Q: What does optB88-vdW//r²SCAN+rVV10 give for the reaction [C8H17O3P]H* + Hf(NMe2)4 → [C8H17O3P]Hf(NMe2)3* + HNMe2 (Hf(NMe2)4 = tetrakis(dimethylamido)hafnium) at a full inhibitor layer of octylphosphonic acid (bound by OctPO3H2 + OH* → PC8H17O3* + H* + H2O; 5.0 per nm²), less one molecule per cell, on a-HfO2 (6.7 OH/nm²) (cell footprint 1.19 nm²) (remark: not checked against measurements; from a constrained structure, not a true saddle; one patch of a glass that a learned potential made; the reference layer relaxed to a lower form)?
A: The transition-state level, with the zero of energy at the separated reactants is 3.58 eV and the activation energy from the adsorbed state is 4.64 eV.